PBEsol run on WMoS4, sheet finished: electron affinity = 4.0 eV
PW91 run on InGaNb2S4Se4, sheet (remark: doubtful) finished: electron affinity = 5.4 eV